Simulation summary

Crystal  Case  Functional  Result
AsMnSe  (001) surface slab, slab thickness of about 8 Å, indexed in the ordered cell, As atoms nearest the surface replaced with P  HISS  largest spin moment on one atom 3.960 μB
SiWZr  (001) surface slab, slab thickness of about 8 Å, indexed in the ordered cell, Zr atoms nearest the surface replaced with Ta  DFT (PBEsol)  work function 4.76 eV